With a calculation of effective masses (r2SCAN on HSE06's structure, without spin-orbit coupling), we obtain for orthorhombic aluminum orthoarsenate (Cmcm, no. 63) a m_h* along the lightest direction of 1.02 m_0, a maximum eigenvalue of the hole effective-mass tensor of 18.83 m_0, an energy separation to the next band at the valence band maximum of 0.12 eV, a minimum interband spacing to the next-higher band over near-edge electron states of 1.84 eV and a smallest energy separation to the next band among states near the valence band maximum of 0.00 eV.
Calculations on rhombohedral NaPS3 (R3c, no. 161) with HSE06 yield a computed band-gap energy of 2.8 eV.
With r2SCAN, we obtain for wurtz-stannite Cu2HgSiSe4 a magnetic moment per atom of 0.0 μB per atom.
Calculations on tetragonal Cs4MoO5 (I4, no. 79) with r2SCAN yield an average volume per atom of 23 A^3/atom.
Calculations on Pd2GaSi (Fm-3m) with r2SCAN yield a formation energy from the elements of -0.4 eV per atom.
Calculations on ZnHfF6 (R-3) with r2SCAN, of the electrons alone, at long wavelengths yield a refractive index (RI) of 1.482 and a birefringence δ of 0.009.
Calculations on orthorhombic LuBi3O4Cl4 (Amm2, no. 38) with r2SCAN+D4 yield a magnetic moment per atom of 0.0 μB per atom.
Calculations on cubic Ga5Cr3O12 (I213, no. 199) with r2SCAN+U, averaged at 300 K yield a direction-averaged hole mass of 15.62 m_0.
Calculations on trigonal Ca2MgP2 (P3m1, no. 156) with r2SCAN+rVV10 yield an average volume per atom of 24 A^3/atom.
Calculations on MgZrS2 (P63/mmc) with r2SCAN, of the electrons alone, at long wavelengths yield a refractive index (RI) of 3.580 and a birefringence δ of 1.131.
With r2SCAN+rVV10, we obtain for triclinic Ba2AgF7 (P-1, no. 2) an average volume per atom of 16 A^3/atom.
With r2SCAN+rVV10, we obtain for tetragonal protactinium(IV) chloride (I41/amd, no. 141) a mass density of 4.71 g/cm^3, a decomposition energy (negative if stable) of -123 meV/atom and a cohesive energy E_c of 4.72 eV per atom. Experiment gives it a density of 4.72 g/cm³ (298 K).